crystal, symmetry, theory, electron DOS mass m_de [m_e], conduction-band effective DOS at room temperature [cm^-3], energy separation between the two lowest conduction bands [eV], effective mass of a hole (m*_h) [m_e], "m*_DOS,h [m_e]", 300 K effective density of valence-band states N_V [cm^-3]
LaPSe, Pnma, r2SCAN+rVV10, 0.45, 7.6e+18, 0.00, 2.9, 5.0, 2.8e+20
NaPdF3, P21/m, DFT (r2SCAN), 5.1, 2.8e+20, 0.43, 2.2, 3.4, 1.6e+20
C12H10N2O7S2Zn2, P-1, r2SCAN+rVV10, 9.3, 7.1e+20, 0.12, 16, 9.5, 7.3e+20
YAl2N3, Cmc2_1, DFT (r2SCAN), 0.69, 1.4e+19, 0.94, 1.5, 1.5, 4.4e+19